Calculated properties

amorphous In-Zn oxide (In:Zn = 1:1), In atom (bonded to 5 O; to 6 O without the defect; 3.88 Å from the defect) at an O vacancy (charge +2; the missing O was bonded to 4 In; nearest metals In at 1.8 Å, In at 2.3 Å, In at 2.7 Å, In at 2.7 Å and In at 3.4 Å) by r2SCAN meta-GGA (remark: not checked against measurements; a learned potential made the glass; the structure isn't a minimum in HSE06; includes a lasting rearrangement of the glass; without the cell's charged background, about 0.2 eV higher per unit of positive charge; with the core hole its sign may differ) -> initial-state In 1s binding-energy shift (relative to its element's mean in the defect-free film) 0.37 eV, initial-state In 1s binding-energy shift (relative to the same atom without the defect) 0.02 eV
a-InGaZnO₄ (cooling rate 3 K/ps), In atom (bonded to 5 O; to 6 O without the defect; 2.47 Å from the defect) at an O vacancy (charge +2; the missing O was bonded to 1 In and 2 Ga; nearest metals Ga at 2.2 Å, In at 2.5 Å, Ga at 2.7 Å, Ga at 3.2 Å and In at 3.7 Å) by r2SCAN meta-GGA (remark: not checked against measurements; a learned potential made the glass; includes a lasting rearrangement of the glass; without the cell's charged background, about 0.2 eV higher per unit of positive charge; with the core hole its sign may differ) -> initial-state In 1s binding-energy shift (relative to its element's mean in the defect-free film) 0.57 eV, initial-state In 1s binding-energy shift (relative to the same atom without the defect) 0.32 eV
amorphous In-Ga-O with In:Ga = 3:1, In atom (bonded to 6 O; 2.77 Å from the defect) at interstitial H (charge +1; as a hydroxyl; nearest metals In at 2.4 Å, Ga at 2.7 Å, In at 2.7 Å, In at 2.8 Å and In at 2.9 Å) by r2SCAN meta-GGA (remark: not checked against measurements; a learned potential made the glass; without the cell's charged background, about 0.2 eV higher per unit of positive charge; with the core hole its sign may differ) -> initial-state In 1s binding-energy shift (relative to its element's mean in the defect-free film) 0.07 eV, initial-state In 1s binding-energy shift (relative to the same atom without the defect) 0.39 eV
non-crystalline In–Ga–Zn oxide with [In]:[Ga]:[Zn] = 4:1:1, In atom (bonded to 5 O; to 6 O without the defect; 2.31 Å from the defect) at an O vacancy (charge 0; the missing O was bonded to 3 In and 1 Zn; nearest metals Zn at 1.9 Å, In at 2.0 Å, In at 2.1 Å, In at 2.3 Å and In at 3.7 Å) by r2SCAN meta-GGA (remark: not checked against measurements; a learned potential made the glass; it may ionize in a larger cell; with the core hole its sign may differ) -> initial-state In 1s binding-energy shift (relative to its element's mean in the defect-free film) 0.52 eV, initial-state In 1s binding-energy shift (relative to the same atom without the defect) 0.37 eV
amorphous In-Ga-O with In:Ga = 1:1, In atom (bonded to 5 O; 3.71 Å from the defect) at an O vacancy (charge +2; the missing O was bonded to 1 In and 2 Ga; nearest metals Ga at 1.7 Å, Ga at 1.8 Å, In at 2.1 Å, Ga at 3.0 Å and Ga at 3.2 Å) by r2SCAN meta-GGA (remark: not checked against measurements; a learned potential made the glass; without the cell's charged background, about 0.2 eV higher per unit of positive charge; with the core hole its sign may differ) -> initial-state In 1s binding-energy shift (relative to its element's mean in the defect-free film) -0.10 eV, initial-state In 1s binding-energy shift (relative to the same atom without the defect) -0.15 eV
non-crystalline In–Ga–Zn oxide with [In]:[Ga]:[Zn] = 5:1:3, In atom (bonded to 5 O; to 4 O without the defect; 2.55 Å from the defect) at interstitial H (charge -1; as a hydroxyl; nearest metals Zn at 2.4 Å, In at 2.6 Å, Zn at 2.6 Å, In at 2.7 Å and Zn at 2.9 Å) by r2SCAN meta-GGA (remark: not checked against measurements; a learned potential made the glass; it may ionize in a larger cell; metals trap two of the electrons, and in HSE06 such forms are almost never as stable as charge +1; includes a lasting rearrangement of the glass; without the cell's charged background, about 0.2 eV higher per unit of positive charge; with the core hole its sign may differ) -> initial-state In 1s binding-energy shift (relative to its element's mean in the defect-free film) -0.16 eV, initial-state In 1s binding-energy shift (relative to the same atom without the defect) -0.47 eV
In₂O₃ (amorphous), In atom (bonded to 6 O; 2.70 Å from the defect) at interstitial H (charge +1; as a hydroxyl; nearest metals In at 2.5 Å, In at 2.5 Å, In at 2.6 Å, In at 2.7 Å and In at 2.8 Å) by r2SCAN meta-GGA (remark: not checked against measurements; a learned potential made the glass; without the cell's charged background, about 0.2 eV higher per unit of positive charge; with the core hole its sign may differ) -> initial-state In 1s binding-energy shift (relative to its element's mean in the defect-free film) -0.16 eV, initial-state In 1s binding-energy shift (relative to the same atom without the defect) 0.21 eV
non-crystalline In–Ga–Zn oxide with [In]:[Ga]:[Zn] = 4:2:3, In atom (bonded to 4 O; to 5 O without the defect; 2.47 Å from the defect) at an O vacancy (charge +2; the missing O was bonded to 2 In and 2 Zn; nearest metals In at 2.2 Å, Zn at 2.3 Å, Zn at 2.4 Å, In at 2.5 Å and In at 3.4 Å) by r2SCAN meta-GGA (remark: not checked against measurements; a learned potential made the glass; without the cell's charged background, about 0.2 eV higher per unit of positive charge; with the core hole its sign may differ) -> initial-state In 1s binding-energy shift (relative to its element's mean in the defect-free film) 0.32 eV, initial-state In 1s binding-energy shift (relative to the same atom without the defect) 0.47 eV
non-crystalline In–Ga–Zn oxide with [In]:[Ga]:[Zn] = 2:1:1, In atom (bonded to 6 O; 3.13 Å from the defect) at interstitial H (charge -1; as a hydroxyl; nearest metals In at 2.8 Å, In at 2.8 Å, In at 2.9 Å, In at 3.0 Å and In at 3.1 Å) by r2SCAN meta-GGA (remark: not checked against measurements; a learned potential made the glass; it may ionize in a larger cell; metals trap two of the electrons, and in HSE06 such forms are almost never as stable as charge +1; includes a lasting rearrangement of the glass; without the cell's charged background, about 0.2 eV higher per unit of positive charge; with the core hole its sign may differ) -> initial-state In 1s binding-energy shift (relative to its element's mean in the defect-free film) -0.05 eV, initial-state In 1s binding-energy shift (relative to the same atom without the defect) 0.04 eV
amorphous In-Zn-O with In:Zn = 1:3, In atom (bonded to 6 O; 3.86 Å from the defect) at interstitial H (charge -1; as H on metal; nearest metals Zn at 1.7 Å, Zn at 1.7 Å, Zn at 2.6 Å, In at 3.0 Å and Zn at 3.1 Å) by r2SCAN meta-GGA (remark: not checked against measurements; a learned potential made the glass; usually not the lowest form at this charge; includes a lasting rearrangement of the glass; without the cell's charged background, about 0.2 eV higher per unit of positive charge; with the core hole its sign may differ) -> initial-state In 1s binding-energy shift (relative to its element's mean in the defect-free film) -0.02 eV, initial-state In 1s binding-energy shift (relative to the same atom without the defect) -0.08 eV
non-crystalline In–Ga–Zn oxide with [In]:[Ga]:[Zn] = 3:1:1, In atom (bonded to 5 O; 3.62 Å from the defect) at an O vacancy (charge 0; the missing O was bonded to 3 In; nearest metals In at 1.7 Å, In at 2.0 Å, In at 2.6 Å, Zn at 3.3 Å and In at 3.6 Å) by r2SCAN meta-GGA (remark: not checked against measurements; a learned potential made the glass; with the core hole its sign may differ) -> initial-state In 1s binding-energy shift (relative to its element's mean in the defect-free film) 0.07 eV, initial-state In 1s binding-energy shift (relative to the same atom without the defect) -0.10 eV
non-crystalline In–Ga–Zn oxide with [In]:[Ga]:[Zn] = 10:1:1, In atom (bonded to 6 O; 2.82 Å from the defect) at interstitial H (charge -1; as a hydroxyl; nearest metals In at 2.6 Å, Ga at 2.6 Å, Ga at 2.8 Å, In at 2.8 Å and In at 3.1 Å) by r2SCAN meta-GGA (remark: not checked against measurements; a learned potential made the glass; it may ionize in a larger cell; metals trap two of the electrons, and in HSE06 such forms are almost never as stable as charge +1; includes a lasting rearrangement of the glass; without the cell's charged background, about 0.2 eV higher per unit of positive charge; with the core hole its sign may differ) -> initial-state In 1s binding-energy shift (relative to its element's mean in the defect-free film) 0.24 eV, initial-state In 1s binding-energy shift (relative to the same atom without the defect) 0.22 eV
amorphous In-Ga-Zn oxide (In:Ga:Zn = 1:1:2), In atom (with a share of the trapped electrons; neighbours O at 2.08, 2.26, 2.32 and 2.40 Å; nearest metal Zn at 2.64 Å; 3.47 Å from the defect) at interstitial H (charge -1; as a hydroxyl; nearest metals Zn at 2.3 Å, Zn at 2.4 Å, In at 2.5 Å, Ga at 2.6 Å and Ga at 2.8 Å) by r2SCAN meta-GGA (remark: not checked against measurements; a learned potential made the glass; it may ionize in a larger cell; metals trap two of the electrons, and in HSE06 such forms are almost never as stable as charge +1; without the cell's charged background, about 0.2 eV higher per unit of positive charge; with the core hole its sign may differ) -> initial-state In 1s binding-energy shift (relative to its element's mean in the defect-free film) -0.23 eV, initial-state In 1s binding-energy shift (relative to the same atom without the defect) 0.00 eV
non-crystalline In–Ga–Zn oxide with [In]:[Ga]:[Zn] = 1:3:6, In atom (bonded to 4 O; to 5 O without the defect; 3.66 Å from the defect) at interstitial H (charge -1; as H on metal; nearest metals Ga at 1.6 Å, Zn at 1.9 Å, Ga at 2.5 Å, Zn at 3.2 Å and Zn at 3.5 Å) by r2SCAN meta-GGA (remark: not checked against measurements; a learned potential made the glass; usually not the lowest form at this charge; without the cell's charged background, about 0.2 eV higher per unit of positive charge; with the core hole its sign may differ) -> initial-state In 1s binding-energy shift (relative to its element's mean in the defect-free film) 0.32 eV, initial-state In 1s binding-energy shift (relative to the same atom without the defect) 0.03 eV
non-crystalline In–Ga–Zn oxide with [In]:[Ga]:[Zn] = 1:3:2, In atom (bonded to 6 O; 3.07 Å from the defect) at interstitial H (charge -1; as a hydroxyl; nearest metals Zn at 2.4 Å, Zn at 2.5 Å, Ga at 2.5 Å, Zn at 2.8 Å and In at 3.1 Å) by r2SCAN meta-GGA (remark: not checked against measurements; a learned potential made the glass; metals trap two of the electrons, and in HSE06 such forms are almost never as stable as charge +1; includes a lasting rearrangement of the glass; without the cell's charged background, about 0.2 eV higher per unit of positive charge; with the core hole its sign may differ) -> initial-state In 1s binding-energy shift (relative to its element's mean in the defect-free film) -0.02 eV, initial-state In 1s binding-energy shift (relative to the same atom without the defect) -0.16 eV
non-crystalline In–Ga–Zn oxide with [In]:[Ga]:[Zn] = 3:1:2, In atom (neighbours O at 2.07, 2.08, 2.16, 2.41 and 2.61 Å; H at 1.92 Å; nearest metal Zn at 3.24 Å; 1.92 Å from the defect) at an O vacancy holding one H (charge +1; as H on metal; the missing O was bonded to 3 In; nearest metals In at 2.0 Å, In at 2.0 Å, In at 2.2 Å, Ga at 3.5 Å and Zn at 3.7 Å) by r2SCAN meta-GGA (remark: not checked against measurements; a learned potential made the glass; without the cell's charged background, about 0.2 eV higher per unit of positive charge; with the core hole its sign may differ) -> initial-state In 1s binding-energy shift (relative to its element's mean in the defect-free film) 0.53 eV, initial-state In 1s binding-energy shift (relative to the same atom without the defect) 0.68 eV